DFT results

[LAK on r2SCAN geometries] amorphous form of InGaZnO4, O atom (of a hydroxyl; neighbours Zn at 2.04 Å (which has 5 O), Ga at 2.17 Å (6 O), In at 2.32 Å (6 O); H at 0.986 Å; 0.99 Å from the defect) at interstitial H (charge +1; as a hydroxyl; nearest metals Zn at 2.2 Å, In at 2.6 Å, Ga at 2.7 Å, In at 2.8 Å and Ga at 2.9 Å) (remark: such values missed their lab check; a learned potential made the glass): electric quadrupole coupling constant C_Q of the O-17 nucleus = -5.21 MHz, quadrupolar asymmetry = 0.46